Computed values

At the r2SCAN+rVV10 level, the reaction HCl(g) → HCl(surface, split or whole) on (-111) surface of monoclinic ZrO₂, bare at first, then loaded with 10.5 HCl per nm² (in-plane supercell area: 1.33 nm2) (remark: not checked against measurements; a rebuilt layer, which a real surface needn't reach) shows a mean reaction energy (from zero up to this coverage) of -1.04 eV and a mean reaction energy (from 6.8 per nm² up to this coverage) of -0.20 eV.

At the RPBE//r2SCAN+rVV10 level, the reaction O(surface) + 2 HCl(g) → 2 Cl(surface) + H2O(g) on initially bare wurtzite ZnO(10-10) after O → 2 Cl substitution of 6.0 O per nm² (in-plane supercell area: 1.34 nm2) (remark: not checked against measurements) shows a mean reaction energy (from zero up to this coverage) of -1.64 eV and a mean reaction energy (from 4.5 per nm² up to this coverage) of -1.31 eV.

At the r2SCAN+rVV10 level, the reaction H2O(g) → O(surface) + H2(g) on initially bare Ge(100), with buckled dimers (p(2×2)), after adsorbing 3.1 O per nm² (1.28 nm² cell) (remark: this method missed its lab check on metals; a rebuilt layer, which a real surface needn't reach) shows a mean reaction energy (from zero up to this coverage) of -0.15 eV.

At the r2SCAN+rVV10 level, the reaction 1/2 H2(g) → H(surface) on initially bare Si(111), with adatoms and rest atoms (2×2), after adsorbing 1.3 H per nm² (1.53 nm² cell) (remark: this method missed its lab check on metals) shows a mean reaction energy (from zero up to this coverage) of -0.94 eV.